Computed values

HSE06 hybrid DFT predicts that B3Al2As4Sb (R3m) has a minimum optical phonon frequency ω_min at the Γ point (imaginary modes negative) of 57.34 1/cm.
SevenNet-0 (machine-learned potential) gives CuCd2InSe4 (Cm) a minimum optical phonon frequency ω_min at the Γ point (imaginary modes negative) of 32.49 1/cm.
DFT (PBEsol) predicts that Cd2SnSSe2 (P3m1) (constrained to the Cd2ZnSSe2 lattice) has a minimum optical phonon frequency ω_min at the Γ point (imaginary modes negative) of -46.84 1/cm.
MACE-MPA-0 (machine-learned potential) gives VAu4 (I4/mmm) a minimum optical phonon frequency ω_min at the Γ point (imaginary modes negative) of 40.49 1/cm.